Relaxed structures from a DFT study of Li on Zn's site next to Na on Zn's site in ZnO (P63mc)

They can include metastable forms and reference structures, such as a clean host or a free molecule. Learned potentials proposed many of the starting structures, and made any amorphous part.

A periodic cell (LiNaO150Zn148, charge -2), relaxed in DD-r2SCAN (23.1% exact exchange):
300
Lattice="16.1289 0 0 -8.0644 13.968 0 0 0 15.5288" pbc="T T T"
Zn 9.677 1.865 0.002
Zn -3.232 7.452 -0.001
Zn 6.456 7.452 -0.001
Zn 1.612 10.245 0
Li -6.452 13.031 0.025
O -0.044 1.89 1.994
O 3.268 1.89 1.994
O 6.469 1.867 1.967
O 9.677 1.865 1.974
O 12.885 1.867 1.967
O -1.623 4.668 1.967
O 1.612 4.667 1.963
O 4.847 4.668 1.967
O 8.067 4.656 1.969
O 11.286 4.656 1.969
O -3.226 7.443 1.973
O 6.451 7.443 1.973
O 9.677 7.44 1.967
O -0.001 7.453 1.97
O 3.225 7.453 1.97
O -4.83 10.22 1.963
O -1.606 10.238 1.967
O 1.612 10.242 1.973
O 4.831 10.238 1.967
O 8.054 10.22 1.963
O -6.452 12.993 2.012
O -3.208 13.035 1.963
O 0.007 13.036 1.971
O 3.217 13.036 1.971
O 6.433 13.035 1.963
Zn 1.612 0.901 2.407
Zn -4.851 12.108 2.533
Zn 8.075 12.108 2.533
Zn 4.845 0.926 2.568
Zn 8.066 0.928 2.584
Zn 11.287 0.928 2.584
Zn 14.509 0.926 2.568
Zn -0.002 3.731 2.574
Zn 3.226 3.731 2.574
Zn 6.449 3.724 2.578
Zn 9.677 3.726 2.586
Zn 12.904 3.724 2.578
Zn -1.613 6.521 2.584
Zn 1.612 6.519 2.579
Zn 4.837 6.521 2.584
Zn 8.065 6.519 2.584
Zn 11.289 6.519 2.583
Zn -3.225 9.311 2.575
Zn -0.001 9.312 2.586
Zn 3.225 9.312 2.586
Zn 6.449 9.311 2.575
Zn 9.677 9.316 2.563
Zn -1.614 12.104 2.571
Zn 1.612 12.104 2.588
Zn 4.839 12.104 2.571
O 1.612 0.94 4.473
O 4.853 0.931 4.547
O 14.501 0.931 4.547
O 9.677 9.301 4.541
O -4.822 12.092 4.535
O -1.6 12.099 4.547
O 4.825 12.099 4.547
O 8.047 12.092 4.535
O 8.069 0.93 4.558
O 11.284 0.93 4.558
O -0.004 3.74 4.551
O 3.229 3.74 4.551
O 6.456 3.728 4.552
O 9.677 3.725 4.56
O 12.897 3.728 4.552
O -1.613 6.521 4.558
O 1.612 6.527 4.552
O 4.837 6.521 4.558
O 8.064 6.516 4.558
O 11.29 6.516 4.558
O -3.218 9.304 4.551
O 0.002 9.311 4.56
O 3.222 9.311 4.56
O 6.442 9.304 4.551
O 1.612 12.103 4.561
Zn 0.016 1.852 5.108
Zn 3.209 1.852 5.108
Zn -4.84 10.242 5.144
Zn 8.065 10.242 5.144
Zn -6.452 13.05 5.072
Zn -3.226 13.033 5.14
Zn 6.45 13.033 5.14
Zn 6.451 1.863 5.165
Zn 9.677 1.862 5.177
Zn 12.902 1.863 5.165
Zn -1.616 4.655 5.167
Zn 1.612 4.658 5.159
Zn 4.84 4.655 5.167
Zn 8.064 4.656 5.176
Zn 11.29 4.656 5.176
Zn -3.227 7.449 5.173
Zn 0 7.449 5.176
Zn 3.225 7.449 5.176
Zn 6.451 7.449 5.173
Zn 9.677 7.451 5.171
Zn -1.615 10.243 5.17
Zn 1.612 10.243 5.178
Zn 4.839 10.243 5.17
Zn -0.002 13.036 5.174
Zn 3.226 13.036 5.174
O -0.001 1.863 7.092
O 3.225 1.863 7.092
O 6.458 1.866 7.134
O 9.677 1.862 7.147
O 12.896 1.866 7.134
O -1.619 4.659 7.136
O 1.612 4.663 7.127
O 4.844 4.659 7.136
O 8.065 4.656 7.147
O 11.289 4.656 7.147
O -3.226 7.448 7.144
O 6.45 7.448 7.144
O 9.677 7.446 7.142
O 0 7.45 7.147
O 3.224 7.45 7.147
O -4.839 10.231 7.116
O -1.612 10.242 7.141
O 4.836 10.242 7.141
O 8.063 10.231 7.116
O -6.452 13.039 7.068
O -3.216 13.034 7.11
O 0.001 13.036 7.145
O 3.223 13.036 7.145
O 6.44 13.034 7.11
O 1.612 10.242 7.15
Zn 1.612 0.925 7.717
Zn 4.829 0.93 7.726
Zn 14.524 0.93 7.726
Zn 0.002 3.714 7.733
Zn 3.222 3.714 7.733
Zn -4.846 12.11 7.702
Zn 8.07 12.11 7.702
Zn 8.06 0.931 7.764
Zn 11.294 0.931 7.764
Zn 6.448 3.722 7.764
Zn 9.677 3.724 7.767
Zn 12.905 3.722 7.764
Zn -1.613 6.515 7.765
Zn 1.612 6.512 7.767
Zn 4.838 6.515 7.765
Zn 8.064 6.52 7.765
Zn 11.29 6.52 7.765
Zn -3.232 9.316 7.758
Zn -0.004 9.312 7.767
Zn 3.228 9.312 7.767
Zn 6.456 9.316 7.758
Zn 9.677 9.318 7.752
Zn -1.621 12.108 7.76
Zn 1.612 12.107 7.767
Zn 4.846 12.108 7.76
O 1.612 0.929 9.681
O 4.847 0.922 9.686
O 8.065 0.93 9.73
O 11.288 0.93 9.73
O 14.507 0.922 9.686
O 0.001 3.735 9.693
O 3.223 3.735 9.693
O 6.45 3.723 9.731
O 9.677 3.725 9.736
O 12.904 3.723 9.731
O -1.614 6.519 9.732
O 1.612 6.52 9.735
O 4.839 6.519 9.732
O 8.065 6.518 9.733
O 11.289 6.518 9.733
O -3.226 9.311 9.724
O -0.002 9.312 9.736
O 3.226 9.312 9.736
O 6.45 9.311 9.724
O 9.677 9.315 9.718
O -4.823 12.097 9.659
O -1.613 12.104 9.727
O 1.612 12.106 9.736
O 4.837 12.104 9.727
O 8.048 12.097 9.659
Zn 0.002 1.856 10.341
Zn 3.222 1.856 10.341
Zn 6.434 1.853 10.35
Zn 12.919 1.853 10.35
Zn 1.612 4.641 10.346
Zn -4.843 10.266 10.348
Zn 8.068 10.266 10.348
Zn -6.452 13.024 10.311
Zn -3.247 13.038 10.34
Zn 6.471 13.038 10.34
Zn 9.677 1.86 10.353
Zn -1.6 4.646 10.353
Zn 4.825 4.646 10.353
Zn 8.059 4.655 10.355
Zn 11.294 4.655 10.355
Zn -0.002 7.446 10.355
Zn 3.226 7.446 10.355
Zn -3.227 7.454 10.353
Zn 6.451 7.454 10.353
Zn 9.677 7.461 10.352
Zn -1.621 10.246 10.354
Zn 1.612 10.243 10.354
Zn 4.846 10.246 10.354
Zn -0.008 13.037 10.354
Zn 3.232 13.037 10.354
O -0.155 1.949 12.242
O 3.38 1.949 12.242
O -6.452 12.824 12.197
O 6.489 1.862 12.312
O 9.677 1.862 12.321
O 12.865 1.862 12.312
O -1.631 4.688 12.316
O 1.612 4.665 12.315
O 4.855 4.688 12.316
O 8.066 4.657 12.323
O 11.287 4.657 12.323
O 9.677 7.446 12.319
O -3.226 7.45 12.32
O 0.002 7.457 12.325
O 3.222 7.457 12.325
O 6.45 7.45 12.32
O -4.821 10.207 12.302
O -1.608 10.243 12.322
O 1.612 10.243 12.324
O 4.833 10.243 12.322
O 8.045 10.207 12.302
O -3.224 13.031 12.302
O 0.001 13.029 12.323
O 3.223 13.029 12.323
O 6.448 13.031 12.302
Zn 4.841 0.933 12.927
Zn 8.07 0.924 12.943
Zn 11.283 0.924 12.943
Zn 14.512 0.933 12.927
Zn -0.01 3.717 12.931
Zn 3.235 3.717 12.931
Zn 6.441 3.718 12.929
Zn 9.677 3.723 12.937
Zn 12.912 3.718 12.929
Zn -1.615 6.528 12.944
Zn 1.612 6.512 12.941
Zn 4.839 6.528 12.944
Zn 8.063 6.522 12.936
Zn 11.29 6.522 12.936
Zn -3.226 9.314 12.947
Zn -0.002 9.316 12.944
Zn 3.226 9.316 12.944
Zn 6.451 9.314 12.947
Zn 9.677 9.33 12.927
Zn -1.632 12.112 12.943
Zn 1.612 12.104 12.944
Zn 4.856 12.112 12.943
Na 1.612 0.881 12.999
Zn -4.866 12.1 12.966
Zn 8.09 12.1 12.966
O 4.863 0.938 14.903
O 8.073 0.931 14.914
O 11.28 0.931 14.914
O 14.491 0.938 14.902
O -0.013 3.738 14.907
O 3.237 3.738 14.907
O 6.458 3.728 14.905
O 9.677 3.725 14.91
O 12.896 3.728 14.905
O -1.616 6.524 14.916
O 1.612 6.52 14.914
O 4.84 6.524 14.916
O 8.065 6.515 14.909
O 11.289 6.515 14.909
O -3.224 9.302 14.915
O -0.001 9.314 14.915
O 3.225 9.314 14.915
O 6.448 9.302 14.915
O 9.677 9.298 14.9
O -4.819 12.088 14.898
O -1.609 12.11 14.912
O 1.612 12.106 14.914
O 4.834 12.11 14.912
O 8.043 12.088 14.898
O 1.612 0.912 15.184
Zn 0.018 1.836 15.515
Zn 3.207 1.836 15.515
Zn 6.45 1.862 15.521
Zn 12.903 1.862 15.521
Zn 1.612 4.634 15.512
Zn -1.614 4.653 15.52
Zn 4.838 4.653 15.52
Zn 8.063 4.656 15.523
Zn 11.29 4.656 15.523
Zn -0.001 7.449 15.525
Zn 3.225 7.448 15.525
Zn 9.677 7.455 15.52
Zn -4.854 10.279 15.508
Zn -1.625 10.252 15.52
Zn 4.85 10.252 15.52
Zn 8.078 10.279 15.508
Zn -3.276 13.038 15.505
Zn -0.007 13.037 15.525
Zn 3.232 13.037 15.525
Zn 6.5 13.038 15.505

A periodic cell (LiNaO150Zn148, charge -2), relaxed in r2SCAN:
300
Lattice="16.1778 0 0 -8.0889 14.0103 0 0 0 15.6339" pbc="T T T"
Zn 9.706 1.87 0.005
Zn -3.241 7.475 0.002
Zn -0.001 7.471 -0.001
Zn 3.235 7.471 -0.001
Zn 6.476 7.475 0.002
Zn 1.617 10.276 0.003
Li -6.472 13.067 0.025
Zn -0.008 13.076 0
Zn 3.242 13.076 0
O -0.041 1.894 2.002
O 3.275 1.894 2.002
O 6.487 1.872 1.977
O 9.706 1.871 1.984
O 12.925 1.872 1.977
O -1.627 4.681 1.977
O 1.617 4.681 1.972
O 4.861 4.681 1.977
O 8.091 4.671 1.979
O 11.321 4.671 1.979
O -3.236 7.466 1.983
O -0.001 7.476 1.98
O 3.235 7.476 1.98
O 6.471 7.466 1.983
O 9.706 7.464 1.976
O -4.845 10.253 1.971
O -1.611 10.27 1.977
O 1.617 10.273 1.983
O 4.846 10.27 1.977
O 8.079 10.253 1.971
O -6.472 13.033 2.013
O -3.22 13.074 1.972
O 0.007 13.075 1.981
O 3.227 13.075 1.981
O 6.454 13.074 1.971
Zn 1.617 0.902 2.434
Zn 4.858 0.929 2.588
Zn 8.09 0.931 2.605
Zn 11.322 0.931 2.605
Zn 14.554 0.929 2.588
Zn -0.001 3.741 2.594
Zn 3.235 3.741 2.594
Zn 6.468 3.735 2.598
Zn 9.706 3.738 2.606
Zn 12.943 3.735 2.598
Zn -1.618 6.54 2.605
Zn 1.617 6.538 2.599
Zn 4.852 6.54 2.605
Zn 8.089 6.539 2.604
Zn 11.323 6.539 2.604
Zn -3.235 9.34 2.595
Zn -0.001 9.341 2.607
Zn 3.235 9.341 2.607
Zn 6.469 9.34 2.595
Zn 9.706 9.346 2.582
Zn -4.867 12.147 2.555
Zn -1.62 12.141 2.592
Zn 1.617 12.141 2.609
Zn 4.854 12.141 2.592
Zn 8.102 12.147 2.555
O 1.617 0.942 4.501
O 4.866 0.934 4.575
O 8.093 0.933 4.585
O 11.319 0.933 4.585
O 14.546 0.934 4.575
O 6.476 3.739 4.579
O 9.706 3.736 4.587
O 12.936 3.739 4.579
O -0.004 3.75 4.579
O 3.238 3.75 4.579
O -1.618 6.541 4.585
O 1.617 6.547 4.58
O 4.852 6.541 4.585
O 8.088 6.536 4.585
O 11.324 6.536 4.585
O -3.228 9.333 4.578
O 0.002 9.339 4.588
O 3.232 9.339 4.588
O 6.462 9.333 4.578
O 9.706 9.33 4.568
O -4.838 12.129 4.563
O -1.606 12.136 4.574
O 1.617 12.14 4.589
O 4.84 12.136 4.574
O 8.072 12.129 4.563
Zn 0.016 1.857 5.148
Zn 3.218 1.857 5.148
Zn -6.472 13.089 5.115
Zn 6.47 1.869 5.203
Zn 9.706 1.868 5.215
Zn 12.942 1.869 5.203
Zn -1.62 4.669 5.205
Zn 1.617 4.672 5.197
Zn 4.855 4.669 5.205
Zn 8.088 4.67 5.214
Zn 11.324 4.67 5.214
Zn -3.237 7.472 5.211
Zn 0 7.471 5.214
Zn 3.235 7.471 5.214
Zn 6.471 7.472 5.211
Zn 9.706 7.474 5.209
Zn -4.855 10.274 5.183
Zn -1.62 10.275 5.208
Zn 1.617 10.274 5.217
Zn 4.854 10.275 5.208
Zn 8.089 10.274 5.183
Zn -3.236 13.072 5.178
Zn -0.002 13.076 5.212
Zn 3.236 13.076 5.212
Zn 6.47 13.072 5.178
O 0 1.868 7.139
O 3.235 1.868 7.139
O -6.472 13.078 7.116
O 6.477 1.872 7.179
O 9.706 1.868 7.192
O 12.935 1.872 7.179
O -1.624 4.673 7.181
O 1.617 4.677 7.172
O 4.858 4.673 7.181
O 8.089 4.67 7.192
O 11.323 4.67 7.192
O -3.236 7.47 7.189
O 0 7.473 7.192
O 3.234 7.473 7.192
O 6.47 7.47 7.189
O 9.706 7.468 7.187
O -4.854 10.263 7.162
O -1.617 10.273 7.187
O 1.617 10.273 7.195
O 4.851 10.273 7.187
O 8.088 10.263 7.162
O -3.226 13.074 7.156
O 0.001 13.075 7.19
O 3.233 13.075 7.19
O 6.46 13.074 7.156
Zn 1.617 0.928 7.776
Zn 4.844 0.932 7.782
Zn 8.084 0.933 7.819
Zn 11.328 0.934 7.819
Zn 14.568 0.932 7.782
Zn 0.002 3.726 7.788
Zn 3.232 3.726 7.788
Zn 6.468 3.734 7.82
Zn 9.706 3.735 7.823
Zn 12.944 3.734 7.82
Zn -1.618 6.535 7.82
Zn 1.617 6.532 7.823
Zn 4.852 6.535 7.82
Zn 8.088 6.54 7.82
Zn 11.324 6.54 7.82
Zn -3.241 9.344 7.814
Zn -0.004 9.34 7.823
Zn 3.238 9.34 7.823
Zn 6.476 9.344 7.814
Zn 9.706 9.346 7.809
Zn -4.86 12.147 7.759
Zn -1.626 12.145 7.816
Zn 1.617 12.144 7.823
Zn 4.86 12.145 7.816
Zn 8.094 12.147 7.76
O 1.617 0.932 9.747
O 4.861 0.925 9.749
O 14.551 0.925 9.749
O -4.837 12.134 9.724
O 8.072 12.134 9.724
O 8.089 0.933 9.793
O 11.323 0.933 9.793
O 0.002 3.746 9.755
O 3.233 3.746 9.755
O 6.469 3.734 9.794
O 9.706 3.737 9.799
O 12.943 3.734 9.794
O -1.619 6.539 9.794
O 1.617 6.539 9.798
O 4.853 6.539 9.794
O 8.089 6.538 9.796
O 11.323 6.538 9.796
O -3.236 9.339 9.787
O -0.002 9.34 9.799
O 3.236 9.34 9.799
O 6.47 9.339 9.787
O 9.706 9.343 9.781
O -1.618 12.141 9.79
O 1.617 12.143 9.799
O 4.852 12.141 9.79
Zn 0.001 1.862 10.413
Zn 3.233 1.862 10.413
Zn 6.453 1.858 10.423
Zn 9.706 1.865 10.426
Zn 12.959 1.858 10.423
Zn -1.605 4.66 10.426
Zn 1.617 4.655 10.42
Zn 4.839 4.66 10.426
Zn 8.083 4.669 10.428
Zn 11.329 4.669 10.428
Zn -3.236 7.477 10.426
Zn -0.002 7.469 10.429
Zn 3.236 7.469 10.429
Zn 6.471 7.477 10.426
Zn 9.706 7.484 10.426
Zn -4.858 10.296 10.421
Zn -1.626 10.277 10.427
Zn 1.617 10.274 10.427
Zn 4.86 10.277 10.427
Zn 8.092 10.296 10.421
Zn -6.472 13.063 10.385
Zn -3.256 13.078 10.415
Zn -0.007 13.076 10.428
Zn 3.242 13.076 10.428
Zn 6.491 13.078 10.415
O -0.157 1.955 12.321
O 3.391 1.955 12.321
O -6.472 12.861 12.279
O 6.509 1.868 12.393
O 9.706 1.868 12.401
O 12.903 1.868 12.393
O -1.636 4.702 12.396
O 1.617 4.678 12.396
O 4.87 4.702 12.396
O 8.09 4.672 12.403
O 11.322 4.671 12.403
O -3.236 7.472 12.4
O 0.003 7.479 12.405
O 3.232 7.479 12.405
O 6.47 7.472 12.4
O 9.706 7.469 12.399
O -4.835 10.238 12.383
O 8.069 10.238 12.383
O -1.613 10.274 12.403
O 1.617 10.274 12.404
O 4.847 10.274 12.403
O -3.235 13.071 12.383
O 0.001 13.068 12.404
O 3.233 13.068 12.404
O 6.47 13.071 12.383
Zn 4.856 0.937 13.018
Zn 8.095 0.926 13.034
Zn 11.317 0.926 13.034
Zn 14.556 0.937 13.018
Zn -0.011 3.728 13.021
Zn 3.246 3.728 13.021
Zn 6.461 3.729 13.019
Zn 9.706 3.735 13.027
Zn 12.951 3.729 13.019
Zn -1.619 6.548 13.036
Zn 1.617 6.531 13.032
Zn 4.854 6.548 13.036
Zn 8.088 6.542 13.027
Zn 11.324 6.542 13.027
Zn -3.235 9.341 13.038
Zn -0.002 9.344 13.035
Zn 3.236 9.345 13.035
Zn 6.469 9.341 13.038
Zn 9.706 9.358 13.017
Zn -1.637 12.149 13.034
Zn 1.617 12.141 13.035
Zn 4.871 12.149 13.034
Na 1.617 0.886 13.083
Zn -4.88 12.135 13.057
Zn 8.115 12.134 13.057
O 4.876 0.941 15
O 8.097 0.934 15.012
O 11.315 0.934 15.012
O 14.536 0.941 15
O -0.013 3.748 15.004
O 3.247 3.748 15.004
O 6.477 3.739 15.002
O 9.706 3.736 15.008
O 12.935 3.739 15.002
O -1.621 6.544 15.014
O 1.617 6.539 15.011
O 4.855 6.544 15.014
O 8.089 6.535 15.007
O 11.323 6.535 15.007
O -3.234 9.331 15.013
O -0.001 9.343 15.013
O 3.235 9.343 15.013
O 6.468 9.331 15.013
O 9.706 9.328 14.998
O -4.839 12.128 14.995
O -1.615 12.148 15.01
O 1.617 12.143 15.012
O 4.85 12.148 15.01
O 8.074 12.128 14.995
O 1.617 0.909 15.276
Zn 0.022 1.84 15.62
Zn 3.212 1.84 15.62
Zn 6.469 1.867 15.629
Zn 12.943 1.867 15.629
Zn 1.617 4.648 15.619
Zn -1.619 4.666 15.628
Zn 4.853 4.666 15.628
Zn 8.088 4.67 15.631
Zn 11.324 4.67 15.631
Zn 9.706 7.479 15.628
Zn -4.868 10.312 15.615
Zn -1.63 10.284 15.628
Zn 4.864 10.284 15.627
Zn 8.102 10.312 15.615
Zn -3.288 13.077 15.611
Zn 6.522 13.077 15.611

A periodic cell (LiNaO150Zn148, charge -1, net moment 1 μB), relaxed in HSEsol:
300
Lattice="16.0773 0 0 -8.0386 13.9233 0 0 0 15.5023" pbc="T T T"
Zn 9.643 1.85 -0.001
Zn 12.87 1.852 0
Zn -1.611 4.637 0.002
Zn 1.595 4.647 0
Zn 8.047 4.644 0.005
Zn 11.257 4.636 0.002
Zn -3.213 7.423 0.002
Zn 0.001 7.416 0.005
Zn 9.639 7.403 0.006
Zn -4.857 10.122 0.022
Zn -1.588 10.206 -0.001
Zn 3.236 12.998 -0.001
Li -6.544 13.09 0.066
O -0.005 1.866 1.967
O 3.215 1.876 1.969
O 6.435 1.864 1.965
O 9.647 1.856 1.966
O 12.86 1.858 1.966
O -1.614 4.647 1.968
O 4.826 4.649 1.962
O 8.044 4.646 1.97
O 11.255 4.642 1.968
O 1.602 4.652 1.968
O -3.218 7.43 1.967
O -0.002 7.424 1.97
O 3.215 7.429 1.963
O 6.432 7.426 1.965
O 9.647 7.424 1.969
O -4.827 10.204 1.964
O -1.603 10.2 1.969
O 1.608 10.21 1.961
O 4.823 10.21 1.962
O 8.036 10.203 1.966
O -6.434 12.998 1.982
O 0.006 12.992 1.964
O 3.22 12.996 1.966
O 6.429 12.994 1.959
O -3.226 12.986 2.164
Zn 1.615 0.907 2.549
Zn 4.816 0.928 2.583
Zn 8.03 0.923 2.573
Zn 11.254 0.927 2.579
Zn 14.476 0.925 2.57
Zn -0.001 3.713 2.577
Zn 3.214 3.718 2.574
Zn 6.429 3.713 2.576
Zn 9.646 3.71 2.582
Zn 12.863 3.711 2.584
Zn -1.61 6.501 2.585
Zn 1.609 6.502 2.584
Zn 4.823 6.5 2.578
Zn 8.036 6.499 2.586
Zn 11.255 6.498 2.585
Zn -3.214 9.293 2.589
Zn 0.003 9.283 2.583
Zn 3.216 9.286 2.578
Zn 6.431 9.286 2.578
Zn 9.639 9.284 2.589
Zn -4.859 12.086 2.596
Zn -1.613 12.068 2.588
Zn 1.608 12.069 2.575
Zn 4.831 12.068 2.575
Zn 8.065 12.081 2.555
O 1.603 0.938 4.542
O 8.043 0.93 4.546
O 11.255 0.929 4.547
O 14.463 0.93 4.54
O -0.005 3.722 4.546
O 3.213 3.727 4.545
O 6.434 3.721 4.546
O 9.648 3.714 4.549
O 4.822 6.502 4.546
O 3.216 9.283 4.545
O 6.427 9.28 4.546
O 1.614 12.067 4.545
O 4.82 12.065 4.544
O 8.026 12.062 4.542
O 4.825 0.952 4.571
O 12.86 3.714 4.55
O -1.61 6.498 4.551
O 1.608 6.503 4.55
O 8.037 6.499 4.551
O 11.253 6.495 4.551
O -3.217 9.277 4.555
O 0.004 9.278 4.551
O 9.643 9.274 4.553
O -4.842 12.049 4.586
O -1.586 12.054 4.574
Zn -0.002 1.859 5.146
Zn -6.443 13.002 5.145
Zn -3.217 12.996 5.111
Zn 3.208 1.864 5.151
Zn 6.434 1.861 5.161
Zn 9.647 1.856 5.161
Zn 12.862 1.856 5.163
Zn -1.61 4.642 5.167
Zn 1.605 4.644 5.161
Zn 4.823 4.643 5.158
Zn 8.04 4.641 5.164
Zn 11.254 4.639 5.169
Zn -3.217 7.423 5.167
Zn -0.001 7.425 5.167
Zn 3.216 7.428 5.165
Zn 6.429 7.427 5.165
Zn 9.645 7.422 5.169
Zn -4.827 10.204 5.175
Zn -1.606 10.206 5.17
Zn 1.608 10.212 5.161
Zn 4.823 10.212 5.162
Zn 8.036 10.214 5.154
Zn 0.006 12.997 5.164
Zn 3.218 12.996 5.161
Zn 6.43 12.996 5.152
O -0.01 1.863 7.115
O 3.213 1.865 7.122
O 6.435 1.862 7.13
O 9.651 1.859 7.127
O 12.859 1.858 7.13
O -1.611 4.642 7.133
O 1.604 4.645 7.127
O 4.823 4.647 7.124
O 8.041 4.642 7.13
O 11.254 4.64 7.135
O -3.217 7.419 7.133
O -0.001 7.424 7.133
O 3.215 7.428 7.132
O 6.429 7.426 7.132
O 9.645 7.42 7.134
O -4.826 10.202 7.143
O -1.606 10.205 7.138
O 1.61 10.21 7.128
O 4.821 10.211 7.129
O 8.034 10.206 7.123
O -6.438 12.997 7.122
O -3.215 12.995 7.105
O 0.006 12.996 7.133
O 3.216 12.997 7.128
O 6.424 12.998 7.121
Zn 1.602 0.934 7.719
Zn 4.82 0.924 7.723
Zn 8.041 0.93 7.74
Zn 11.254 0.928 7.749
Zn 14.47 0.929 7.743
Zn -0.001 3.712 7.745
Zn 3.215 3.717 7.739
Zn 6.428 3.716 7.743
Zn -3.215 9.278 7.745
Zn 0.004 9.282 7.748
Zn 6.428 9.283 7.748
Zn 9.638 9.28 7.745
Zn -4.821 12.074 7.724
Zn -1.615 12.072 7.73
Zn 1.61 12.066 7.746
Zn 4.823 12.069 7.747
Zn 8.033 12.067 7.728
Zn 9.645 3.711 7.751
Zn 12.862 3.711 7.752
Zn -1.608 6.496 7.753
Zn 1.608 6.498 7.75
Zn 4.821 6.498 7.751
Zn 8.035 6.496 7.751
Zn 11.253 6.496 7.754
Zn 3.216 9.284 7.751
O 1.599 0.937 9.679
O 4.82 0.926 9.694
O 8.043 0.931 9.701
O 11.254 0.928 9.714
O 14.469 0.929 9.707
O -0.001 3.714 9.709
O 3.214 3.72 9.701
O 6.428 3.719 9.705
O 9.646 3.712 9.716
O 12.861 3.712 9.717
O -1.608 6.496 9.718
O 1.607 6.499 9.714
O 4.822 6.499 9.715
O 8.035 6.495 9.715
O 11.253 6.495 9.719
O -3.215 9.274 9.708
O 0.004 9.281 9.711
O 3.215 9.283 9.716
O 6.427 9.282 9.713
O 9.636 9.276 9.71
O -4.823 12.067 9.7
O -1.612 12.07 9.702
O 1.611 12.065 9.71
O 4.822 12.067 9.711
O 8.029 12.063 9.691
Zn 0.003 1.855 10.334
Zn 3.207 1.856 10.31
Zn 6.429 1.856 10.311
Zn 9.644 1.854 10.337
Zn 12.865 1.853 10.335
Zn -1.605 4.638 10.337
Zn 1.608 4.639 10.333
Zn 4.819 4.639 10.335
Zn 8.035 4.637 10.334
Zn 11.253 4.637 10.338
Zn -3.215 7.423 10.339
Zn 0 7.427 10.336
Zn 3.214 7.426 10.336
Zn 6.428 7.427 10.336
Zn 9.643 7.422 10.333
Zn -4.827 10.205 10.302
Zn -1.608 10.212 10.317
Zn 1.607 10.212 10.338
Zn 4.823 10.213 10.336
Zn 8.034 10.217 10.331
Zn -6.443 13.007 10.289
Zn -3.216 13.001 10.327
Zn 0 12.997 10.317
Zn 3.216 12.995 10.336
Zn 6.433 12.996 10.332
O -6.448 13.009 12.243
O -0.001 1.856 12.29
O 3.194 1.862 12.257
O 6.443 1.861 12.265
O 9.648 1.855 12.3
O 12.863 1.854 12.298
O -1.608 4.64 12.3
O 1.604 4.643 12.294
O 4.821 4.639 12.296
O 8.039 4.639 12.296
O 11.254 4.638 12.302
O -3.217 7.423 12.304
O -0.001 7.425 12.297
O 3.215 7.428 12.3
O 6.429 7.429 12.299
O 9.644 7.417 12.296
O -4.829 10.194 12.27
O -1.612 10.198 12.273
O 1.605 10.213 12.3
O 4.824 10.212 12.299
O 8.039 10.217 12.29
O -3.232 12.992 12.306
O 0.007 13.002 12.273
O 3.219 12.994 12.298
O 6.435 12.996 12.291
Zn -4.857 12.07 12.811
Zn 8.03 0.926 12.919
Zn 11.255 0.926 12.92
Zn 14.478 0.927 12.921
Zn 4.814 0.96 12.909
Zn 0.004 3.704 12.922
Zn 3.21 3.699 12.922
Zn 6.427 3.703 12.92
Zn 9.643 3.709 12.92
Zn 12.864 3.709 12.919
Zn -1.605 6.495 12.919
Zn 1.607 6.495 12.919
Zn 4.821 6.493 12.92
Zn 8.032 6.492 12.917
Zn 11.252 6.494 12.921
Zn -3.215 9.287 12.911
Zn -0.006 9.286 12.92
Zn 3.214 9.286 12.921
Zn 6.436 9.289 12.921
Zn 9.637 9.277 12.904
Zn -1.596 12.061 12.917
Zn 1.602 12.074 12.922
Zn 4.832 12.072 12.921
Zn 8.051 12.081 12.946
Zn 1.611 0.921 12.959
O 4.812 1.124 14.809
O -5.119 11.909 14.761
O -1.492 11.983 14.824
O 8.04 0.931 14.883
O 11.258 0.932 14.884
O 14.47 0.93 14.883
O 1.608 0.951 14.882
O -0.012 3.72 14.884
O 6.45 3.747 14.879
O 9.652 3.712 14.885
O 12.86 3.711 14.883
O 3.2 3.761 14.877
O -1.612 6.496 14.885
O 1.608 6.504 14.881
O 4.825 6.506 14.883
O 8.036 6.497 14.88
O 11.255 6.494 14.887
O 9.622 9.248 14.871
O -3.225 9.283 14.883
O 0.016 9.255 14.88
O 3.221 9.287 14.884
O 6.435 9.281 14.884
O 1.639 12.071 14.882
O 4.844 12.073 14.884
O 8.06 12.058 14.874
Zn 0.027 1.843 15.495
Zn 3.189 1.873 15.49
Zn 6.42 1.872 15.493
Zn 4.823 4.637 15.492
Zn 3.216 7.428 15.498
Zn 6.431 7.43 15.501
Zn 1.605 10.216 15.493
Zn 4.83 10.217 15.496
Zn 8.039 10.243 15.498
Na -3.279 13.015 15.497
Zn -0.006 12.982 15.491
Zn 6.481 12.989 15.492
